Simulation summary

At the HSE06 on r2SCAN geometries level, Ge on B's site at the intrinsic stacking fault on (111) in BN (space group F-43m) (charge +1) (remark: not checked against measurements) shows a segregation energy (on the site nearest the fault plane, negative if bound, from the side of the polar fault on which the guest's energy is lower) of -0.233 eV.

According to LC-ωPBE-D3(BJ)/SMD//B3LYP-D4, hydrolytic Si–N scission by the acid H3O⁺(aq) in a Si(NH2)2(OH)-N(SiH3)2 cluster representing silicon nitride (3 further explicit waters, etchant at 1 mol/L, an alternative to the lowest path found, associative path) (remark: this method missed its lab check; ωB97M-V's Si-N barriers are far below those from measured etch rates) has a Gibbs energy barrier at 25 °C (largest rise from the reactants or any minimum reached first) of 79.7 kJ/mol.

According to B2GP-PLYP-D3(BJ)//ωB97X-D3(BJ), the gas-phase DEA pathway from AlCl3(AsH3) to Cl plus an AlCl2(AsH3)⁻ ion consisting of weakly bound subunits (remark: not checked against measurements) has a thermochemical threshold energy at 0 K of 3.20 eV.

According to r2SCAN meta-GGA, an O atom (bonded to 2 In and 2 Ga; 3.67 Å from the defect) at an O vacancy holding one H (charge +1; as H on metal; the missing O was bonded to 3 In and 1 Zn; nearest metals Zn at 1.9 Å, In at 2.0 Å, In at 2.4 Å, In at 2.4 Å and Ga at 3.5 Å) in InGaZnO4 in the amorphous phase (remark: not checked against measurements; a learned potential made the glass; without the cell's charged background, about 0.2 eV higher per unit of positive charge; with the core hole its sign may differ) has an initial-state O 1s binding-energy shift (relative to its element's mean in the defect-free film) of 0.62 eV and an initial-state O 1s binding-energy shift (relative to the same atom without the defect) of 0.02 eV.

At the transition-state theory on ωB97M-V//r2SCAN+rVV10 level, bis(acetylacetonato)dicarbonylruthenium adsorbed on a full inhibitor layer of bis(dimethylamino)dimethylsilane (bound by SiMe2(NMe2)2 + H* → SiC4H12N* + C2H7N; 2.1 per nm²), less one molecule per cell, on amorphous SiO2 with 4.1 OH per nm² (1.45 nm² cell) (remark: not checked against measurements; one patch of a glass that a learned potential made; the reference layer relaxed to a lower form; the slab has a lower form; with estimated vibrations) shows a Arrhenius activation energy of molecular desorption (250 °C) of 1.21 eV, a log10 of the rate constant of molecular desorption in s⁻¹ (150 °C) of 4.3, a log10 of the rate constant of molecular desorption in s⁻¹ (250 °C) of 7.1 and a log10 of the rate constant of molecular desorption in s⁻¹ (350 °C) of 8.9.

According to RPBE on rescaled rev-vdW-DF2 geometries, W_Ni in δ-Ni2Si(100) (Ni-terminated, 4.4 Å below the surface) (axes b < a < c) (remark: the same calculation in rev-vdW-DF2 missed its lab check on pure metals; the clean slab may be magnetic) has a substitution energy (W taken from solid W, Ni returned to ferromagnetic solid Ni) of 1.43 eV.

At the r2SCAN meta-GGA level, Al-for-Si substitution at the (114)[1-10] symmetric tilt grain boundary in WSi2 with the C11b structure (substituting on the most compressed Si site, one solute atom per 0.82 nm²) (remark: not checked against measurements) shows a segregation energy from a substitutional site in bulk WSi2 (negative if bound) of 0.13 eV.

According to optB88-vdW//rev-vdW-DF2, dissociation of cyclo[C(CH2CH3)(SiCl2)CHCHCHCH]* into cyclo[C(CH2CH3)(SiCl)CHCHCHCH]* and Cl* on the Ru/Si-terminated (110) slab of CsCl-type RuSi (remark: not checked against measurements) has a reaction energy (each species adsorbed separately) of 0.38 eV.

According to optB88-vdW//rev-vdW-DF2, CO2 adsorbed on O-precovered Ru(10-15) with 8.9 O atoms per nm² (1.35 nm² cell) (remark: the same calculation in rev-vdW-DF2 missed its lab check on clean surfaces; the search may have missed a lower arrangement of the layer) has an adsorption energy (negative if bound) of -0.42 eV.

According to transition-state theory on ωB97M-V//r2SCAN+rVV10, the reaction Ru(cymene)(chd) → Ru(cymene)* + chd (Ru(cymene)(chd) = (1,3-cyclohexadiene)(p-cymene)ruthenium) on amorphous Al2O3 with 7.2 OH per nm² (1.11 nm² cell, gas at 10 Pa) (remark: r2SCAN+rVV10 missed its lab check on sticking probabilities; a lower path may exist; crowded by its periodic images; includes a surface proton's move; one patch of a glass that a learned potential made; the products lie above the transition state; the saddle may be that of another motion; the slab has a lower form; with estimated vibrations) has a log10 of the rate constant of the reaction from the adsorbed state in s⁻¹ (250 °C) of -3.8.

According to r2SCAN+rVV10, BeO (wurtzite), Mg content 25% of cation sites (stress-free, one quasi-random Be36Mg12O48 cell) (remark: not checked against measurements) has an electromechanical coupling kt² of 6.4 %.

At the LAK + Landauer transport level, Al substituting for Ni at the Σ7 (321)[-111] symmetric tilt grain boundary in CsCl-type NiAl (1.09 solute atoms per nm²) (remark: the same calculation in r2SCAN missed its lab check on pure metals' clean boundaries; may not be converged) shows a specific resistance added to the clean boundary's of 0.044 fΩ m², a specific resistance of 0.834 fΩ m², a mean electron reflection probability of 46.5 % and a Landauer conductance per area of 0.5576 ×10¹⁵ S/m².

According to r2SCAN + T-matrix and Boltzmann transport, Sn at the Al position in cubic aluminum antimonide (charge +1, no free-carrier scattering, 1e20 defects/cm³) (remark: this method missed its lab check on dopants that give free carriers; the defect's scattering is probably a little low) has a mean phonon-defect scattering rate from the force-constant change alone (0.5 THz) of 0.0034 ns⁻¹, a mean phonon-defect scattering rate from the force-constant change alone (1 THz) of 0.096 ns⁻¹, a mean phonon-defect scattering rate from the force-constant change alone (1.5 THz) of 1.3 ns⁻¹, a mean phonon-defect scattering rate from the force-constant change alone (2 THz) of 13 ns⁻¹ and a mean phonon-defect scattering rate from the force-constant change alone (3 THz) of 6.7 ns⁻¹.

According to GGA-PBEsol, Mo self-diffusion in bulk Mo (remark: the same calculation in r2SCAN missed its lab check) has a migration barrier of the Mo vacancy of 1.25 eV and a migration barrier of the Mo self-interstitial of 0.05 eV.

At the r2SCAN+rVV10 level, pristine rutile SnO2(110) after adsorption of 0.8 HCl/nm² (1.29 nm² cell) (remark: sensitive to the slab's thickness) shows a number of broken back bonds in the cell of 0.0.

According to r2SCAN meta-GGA, a Ga atom (bonded to 4 O; 3.86 Å from the defect) at an O vacancy (charge 0; the missing O was bonded to 3 Ga; nearest metals Ga at 1.1 Å, Ga at 1.7 Å, Ga at 2.6 Å, Ga at 3.1 Å and Ga at 3.5 Å) in Ga2O3 in the amorphous phase (remark: such values missed their lab check; a learned potential made the glass) has a quadrupole coupling C_Q of ⁷¹Ga of -13.5 MHz and a field-gradient asymmetry η of 0.50.